DFT results

Formula	Space group	Functional	Remark	Energy relative to the P4/mmm phase [meV atom⁻¹]
Cu$_{3}$V	Pmmn, #59	rev-vdW-DF2	doubtful: it includes the strain energy of another functional's geometry	92.56
InY$_{2}$Zn	Amm2, #38	MS2	doubtful: it includes the strain energy of another functional's geometry	46.03
Ba$_{2}$O$_{6}$SnTi	Fm$\bar{3}$m, #225	SCAN	-	-7.67
PoCl2	Fm-3m	r2SCAN+SOC	doubtful: it includes the strain energy of another functional's geometry	-68.78
CaO$_{6}$PbSn$_{2}$	Pmm2, #25	r2SCAN+rVV10	doubtful: it includes the strain energy of another functional's geometry	-15.61
PbTh	Pm$\bar{3}$m, #221	WC	doubtful: it includes the strain energy of another functional's geometry	101.6
Ag7Cu	C2/m	vdW-DF-cx	doubtful: it includes the strain energy of another functional's geometry	11.76
BiLi	Pm$\bar{3}$m, #221	DFT-LDA	doubtful	6.66
ordered AuCd$_{0.5}$Zn$_{0.5}$	I4/mmm, #139	vdW-DF3-opt2	doubtful: it includes the strain energy of another functional's geometry	47.82
FeMoV$_{6}$	Pm$\bar{3}$, #200	RPA@r2SCAN	-	66.60
ordered Ba$_{0.5}$Sr$_{0.5}$CoO$_{3}$	P$\bar{6}$m2, #187	SevenNet-0 (machine-learned potential)	-	-110.9
SnU	P6$_{3}$/mmc, #194	DFT-LDA	doubtful: it includes the strain energy of another functional's geometry	416.8